DFT results

Rh4Mn3Ti in P4/mmm, tetragonal
functional: r2SCAN
average volume of titanium atoms by Bader partitioning: 8.9 Å3
average volume of manganese atoms by Bader partitioning: 10.7 Å3
average volume of rhodium atoms by Bader partitioning: 18.2 Å3

Ni9SnGe2 in P4/mmm
functional: r2SCAN
partial DOS of Ni 3d states at E_F per eV and Ni atom: 0.57
partial DOS of Sn 5s states at E_F per eV and Sn atom: 0.001
partial DOS of Sn 5p states at E_F per eV and Sn atom: 0.067
partial DOS of Ge 4s states at E_F per eV and Ge atom: 0.001
partial DOS of Ge 4p states at E_F per eV and Ge atom: 0.067